Calculated properties

Sb3 Se2 Te2 (C2/m, no. 12) | r²SCAN+D3(BJ)-ATM | N(E) within ~0.2 eV of E_F 0.384 states/eV per atom
As1 F6 K1 (11-20) (R-3m, no. 166), 15.0 Å film | DFT-PBEsol | ionization potential (IP) 9.5 eV
Al5 N6 Sc1 (10-10) (P31m, no. 157), 9.6 Å film | HLE16 | computed minimum direct band gap 3.993 eV
Co1 Pt3 (110) (Pmmm, no. 47), 4.4 Å film | DFT-r2SCAN | vacuum work function 5.4 eV
Nb8 Pt1, (110)-cut slab, about 14 Å thick | DFT-PBEsol | vacuum work function 4.6 eV
Cl8 Cr1 Li5 (Cmmm, no. 65), neutral Cr on the Li site (site 2 of 2), 28-atom cell | DFT-r2SCAN | net μ_spin per cell 11 μ_B | highest spin moment of any atom 3.742 μ_B
fergusonite YNbO4 (C2/c), Re substituting for Y, 1 in 8 | DFT-PBEsol (remark: doubtful: two programs disagree under PBEsol) | highest spin moment of any atom 1.202 μ_B
MgPt6Al (P4/mmm), neutral Pt vacancy (next to 4 Al and 8 Pt), 32-atom cell | rev-vdW-DF2 | N(E) within ~0.4 eV of E_F 0.695 states/eV per atom
FeSi2 (P4/mmm), Be substituting for Si, 1 in 16 | DFT-r2SCAN | lattice constant a 2.669 Å | lattice parameter c 5.111 Å | mean distance between the dopant and its 5 nearest neighbours 2.343 Å | atomic volume change ΔΩ/Ω_0 -0.783 %
F2 Fe1 (110) (C2/m, no. 12), 3.7 Å film | DFT-r2SCAN (remark: not the ground state) | total magnetic moment per atom 1.3 Bohr magnetons per atom
Co6 S8 Sr1 (R-3, no. 148), neutral Co monovacancy, 30-atom cell, from the pure elements | DFT-r2SCAN | formation energy 1.1 eV
Co1 Cu5 Ti6 (001) (C2/m, no. 12), 6.3 Å film | DFT-PBEsol | total magnetic moment per atom 0.3 Bohr magnetons per atom
Sc6 Se8 Zr1 (I4/mmm, no. 139), S replacing Se (6-fold site), 1 in 16 | DFT-r2SCAN | energy of substitution -0.7 eV
C1 Cr1 N4 Ti4 (C2/m, no. 12), neutral N monovacancy (next to 1 Cr and 5 Ti), 30-atom cell, from the pure elements | DFT-r2SCAN (remark: not the ground state; doubtful: it includes the strain energy of another functional's geometry) | formation energy 2.9 eV
Pd1 Zn2 Zr2 (101) (P4/mbm, no. 127), 10.0 Å film | DFT-HSE06 (remark: doubtful: it includes the strain energy of another functional's geometry) | surface energy γ 1.8 J m⁻²
Bi1 C1 Ca1 La2 (P4/mmm, no. 123), neutral Bi on the Ca site, 30-atom cell | DFT-r2SCAN | N(E) within ~0.4 eV of E_F 0.368 states/eV per atom